optB88-vdW//r2SCAN+rVV10 predicts that the reaction [C5H4N]* + Ru(tmm)(CO)3 → [C5H4N]Ru(tmm)(CO)2* + CO (Ru(tmm)(CO)3 = tricarbonyl(trimethylenemethane)ruthenium) at a full inhibitor layer of pyridine (bound by pyridine → C5H4N* + ½ H2; 4.5 per nm²) on TiN (100), bare (simulation cell cross-section 1.78 nm²) (remark: not checked against measurements; from a constrained structure, not a true saddle) has an energy of the transition state with respect to the separated reactants of 6.30 eV.
HSE06 (partly with r2SCAN force constants) + Boltzmann transport (3- and 4-phonon and isotope scattering) gives zinc-blende InAs (F-43m) (remark: only informally compared with measurements) a lattice thermal conductivity κL at room temperature for a boundary mean free path of 20 nm of 3.49 W/(m·K), a lattice thermal conductivity κL at room temperature for a boundary mean free path of 100 nm of 8.19 W/(m·K) and a lattice thermal conductivity κL at room temperature for a boundary mean free path of 1000 nm of 18.0 W/(m·K).
r2SCAN meta-GGA predicts that a Zn atom (bonded to 4 O; 3.98 Å from the defect) at interstitial H (charge +1; as a hydroxyl; nearest metals Zn at 2.5 Å, Zn at 2.5 Å, Zn at 2.6 Å, Zn at 2.6 Å and Zn at 2.6 Å) in In-Zn-O in the amorphous phase (In:Zn at. ratio 1:3) (remark: such values missed their lab check; a learned potential made the glass; includes a lasting rearrangement of the glass) has a ⁶⁷Zn quadrupole coupling constant (C_Q) of 23.9 MHz and an EFG asymmetry parameter η of 0.58.
r2SCAN+rVV10 predicts that tricarbonyl(trimethylenemethane)ruthenium adsorbed on a full inhibitor layer of ethanol (bound by EtOH → C2H5O* + ½ H2; 4.2 per nm²), less one molecule per cell, on bare (111) face of platinum (simulation cell cross-section 1.67 nm²) (remark: not checked against measurements) has an adsorption energy for molecular (undissociated) adsorption, negative if favorable of -0.78 eV.